{"formula": "sinoite (disilicon dinitride oxide)", "case": "F_i migration, path: the lowest for long-range travel along one line, charge -1", "xc": "HSE06 hybrid DFT", "remark": "not checked against measurements", "lowest principal value of the elastic dipole difference, saddle point minus orientation-averaged ground state (positive = expansive) [eV]": -8.0, "ΔP_2 (ΔP_1 ≤ ΔP_2 ≤ ΔP_3), principal values of the saddle-point elastic dipole minus the orientation-averaged ground-state dipole, positive = expansive [eV]": 3.2, "highest principal value of the activation elastic dipole tensor (saddle point minus orientation-averaged ground state, positive for expansion) [eV]": 11.0}
{"formula": "tetragonal SrPdSn3", "sg": "I4mm", "case": "after r2SCAN structural relaxation", "xc": "HSE06 hybrid DFT", "ballistic conductance per unit area across the (001) plane [×10¹⁵ S/m²]": 0.309, "ballistic conductance per unit area across the (100) plane [×10¹⁵ S/m²]": 0.417, "ballistic conductance per unit area across the (110) plane [×10¹⁵ S/m²]": 0.417, "ballistic conductance per unit area across the (101) plane [×10¹⁵ S/m²]": 0.410, "ballistic conductance per unit area across the (111) plane [×10¹⁵ S/m²]": 0.412}
{"formula": "amorphous 5:1:3 indium-gallium-zinc oxide", "case": "O atom (bonded to 3 In and 1 Zn at 2.06 to 2.23 Å), undefected host, quenched structure no. 4", "xc": "r2SCAN meta-GGA", "remark": "such values missed their lab check; a learned potential made the glass; the sign means little, as η is near 1", "electric quadrupole coupling constant C_Q of the O-17 nucleus [MHz]": 1.06, "η_Q": 1}
{"formula": "HfCp(NMe2)3 adsorbed on hydroxylated wurtzite ZnO(10-10), with 3.0 terminal OH, 3.0 bridging OH and 3.0 H2O per nm²", "case": "adsorbed as the whole molecule, 0.75 per square nanometre", "xc": "r²SCAN+rVV10", "remark": "at best metastable, as a reacted form is lower in r2SCAN+rVV10", "slab deformation energy [eV]": 0.03, "E(adsorbate in adsorbed geometry) − E(relaxed free adsorbate) [eV]": 0.16, "adsorbate-surface interaction energy relative to the deformed fragments [eV]": -1.17, "E_ads,nl (nonlocal dispersion part of the adsorption energy) [eV]": -0.68}
{"formula": "cubic rocksalt (B1) Al0.83Sc0.17N with 8.33% lanthanum substitution on the cation sublattice", "case": "unstressed, disorder represented by a single Al36Sc8La4N48 quasirandom cell", "xc": "r²SCAN+rVV10", "remark": "this method missed its lab check", "energy relative to the wurtzite-type (B4) structure [meV per formula unit]": 329.8}
{"formula": "amorphous Ga2O3", "case": "O atom (neighbours Ga at 1.88 Å (which has 5 O), Ga at 1.91 Å (4 O), Ga at 1.94 Å (5 O); 2.38 Å from the defect) at interstitial H (charge 0; as unbonded H; nearest metals Ga at 2.6 Å, Ga at 2.9 Å, Ga at 2.9 Å, Ga at 2.9 Å and Ga at 3.0 Å)", "xc": "LAK on r²SCAN geometries", "remark": "a learned potential made the glass; the structure isn't a minimum in HSE06; this form is never the stable one in HSE06", "isotropic component of the ¹⁷O hyperfine tensor [MHz]": -28.6, "¹⁷O HFC tensor principal value of least magnitude [MHz]": -17.8, "intermediate-magnitude principal value of the ¹⁷O hyperfine tensor [MHz]": -18.0, "oxygen-17 principal hyperfine parameter A of largest magnitude [MHz]": -49.8}
{"formula": "reaction Rh(cod)Cp(g) + 1/4 CH3CH2OH(g) → Rh(s) + cod(g) + CpH(g) + 1/4 CH2CO(g)", "case": "cod: 1,5-cyclooctadiene", "xc": "RPBE//rev-vdW-DF2", "remark": "this method missed its lab check, putting depositions too far uphill", "electronic energy of reaction [eV]": 0.46, "reaction free energy at 200 °C with each gas at 1 bar [eV]": -0.52, "reaction free energy at 300 °C with each gas at 1 bar [eV]": -0.72, "reaction free energy at 400 °C with each gas at 1 bar [eV]": -0.90}
{"formula": "amorphous GaZnO_x (Ga/Zn = 2/1)", "case": "O atom (bonded to 1 Ga and 2 Zn at 1.81 to 2.01 Å), undefected host, quenched structure no. 2", "xc": "r²SCAN with semicore states", "remark": "such values missed their lab check; a learned potential made the glass", "electric quadrupole coupling constant C_Q of the O-17 nucleus [MHz]": 3.33}
{"formula": "InGaZnO4 in the amorphous state", "case": "Zn atom (neighbours O at 1.94, 1.95, 1.97 and 2.05 Å; nearest metal Ga at 3.07 Å; 2.74 Å from the defect) at interstitial H (charge 0; as H on metal; nearest metals Zn at 1.8 Å, Zn at 2.7 Å, Ga at 3.0 Å, Ga at 3.3 Å and Ga at 3.3 Å)", "xc": "r2SCAN meta-GGA", "remark": "a learned potential made the glass; this form is never the stable one in HSE06", "s-channel spin population in the atom's projector augmented-wave sphere [electrons]": -0.001, "on-site p spin magnetisation within the PAW radius [electrons]": -0.002, "d-projected spin population within the atomic PAW sphere [electrons]": 0.001}
{"formula": "monoclinic Hf0.5Zr0.5O2 (P21/c) alloyed with In and Ta at 6.25% and 6.25% of the metal sites, respectively", "case": "unstressed, disorder represented by a single Hf14Zr14In2Ta2O64 quasirandom cell", "xc": "r²SCAN+rVV10", "remark": "not checked against measurements", "direction-averaged optical permittivity": 4.77}
{"formula": "amorphous GaZnO_x (Ga/Zn = 1/1)", "case": "Ga atom (neighbours O at 1.78, 1.86, 1.90 and 1.91 Å; nearest metal Ga at 2.76 Å; 4.15 Å from the defect) at an O vacancy (charge +1; the missing O was bonded to 1 Ga and 3 Zn; nearest metals Zn at 1.9 Å, Zn at 1.9 Å, Ga at 2.0 Å, Zn at 2.1 Å and Zn at 3.7 Å)", "xc": "HSE06 on r²SCAN geometries", "remark": "not checked against measurements; a learned potential made the glass; this method's Ga and In couplings were 30 to 70% too small in two measured radicals; the isotropic part lacks core polarization; this form is never the stable one in HSE06", "isotropic hyperfine parameter for ⁶⁹Ga [MHz]": 133, "smallest-magnitude ⁶⁹Ga A-tensor principal value [MHz]": 128, "principal ⁶⁹Ga hyperfine coupling constant of intermediate magnitude [MHz]": 128, "⁶⁹Ga HFC tensor principal value of greatest magnitude [MHz]": 142}
{"formula": "clean Al(111)", "case": "Cl atom (in Cl3Si; bonded to Si; one of 2 alike) of reacted SiCl4 (split into Cl3Si (on Al) and Cl (on Al)), at a coverage of 0.91/nm²", "xc": "r²SCAN ΔSCF on r²SCAN+rVV10 geometries", "remark": "its lab check passed, but had no case like this; other products may be lower", "Cl 2p3/2 binding energy (referenced to the Fermi level, calibrated to one measured line) [eV]": 199.36}
{"formula": "charge-compensated Ca-doped tetragonal ZrO2 (P42/nmc) with Ca on 3.12% of cation sites and vacancies on 1.56% of O sites", "case": "in-plane lattice fixed to the polar phase's (111) plane at +3% biaxial strain, most stable orientation of this phase, one Zr31CaO63 special quasirandom structure", "xc": "r²SCAN+rVV10", "remark": "the tetragonal cell is distorted, and is tetragonal only on average", "effective number of nearest neighbors of Ca": 6.0, "mean Ca bond length [Å]": 2.318, "effective number of nearest neighbors of Zr": 6.3, "mean Zr bond length [Å]": 2.143, "effective number of nearest neighbors of O": 3.2, "mean O bond length [Å]": 2.148}
{"formula": "gaseous InH(OEt)", "case": "name: ethoxohydridoindium", "xc": "ωB97M-V//ωB97X-D3(BJ)", "In-centred 5p character of the orbital holding the additional electron in the structurally relaxed anion [%]": 42, "In-centred 5s character of the orbital holding the additional electron in the structurally relaxed anion [%]": 30, "H-centred 1s character of the orbital holding the additional electron in the structurally relaxed anion [%]": 21, "RMS radius of the excess-electron orbital in the relaxed anion [Å]": 2.1}
{"formula": "gas-phase reaction e + ScCl3(AsH3) → ScCl2(AsH3) + Cl⁺ + 2e", "xc": "r²SCAN-D4//ωB97X-D3(BJ)", "remark": "not checked against measurements", "thermochemical onset at 0 K [eV]": 18.35}
{"formula": "H/Si(001)-(2×1) with one Sn atom at the nearest like surface site not directly bonded to the active site", "case": "reaction H* + H* → H2(g) (recombinative desorption) at neighbouring atoms of two dimers in one row (Si-H and Si-H), surface supercell of 2.36 nm²", "xc": "HSE06-D3(BJ)//r²SCAN+rVV10", "remark": "not checked against measurements", "ΔE to the non-interacting products (reaction energy) [eV]": 2.33, "energy of reaction to the adsorbed products (desorption not included) [eV]": 2.26, "E_des of the gaseous product [eV]": 0.08}